NaZnPSe4 (space group I-4) / r²SCAN+rVV10 / E_form -0.56 eV per atom
tetragonal Sr-Zn-Al compound SrZn2Al6 (space group P4/mmm, no. 123) / r2SCAN / E_form -0.13 eV per atom
monoclinic barium lead protactinium sulfide Ba2PbPaS6 (space group P2_1/c, no. 14) / r²SCAN+rVV10 / E_form -1.75 eV per atom
tetragonal lanthanum rhodium zinc boride LaRh2Zn2B (space group P4/mmm, no. 123) / r2SCAN / E_form -0.62 eV per atom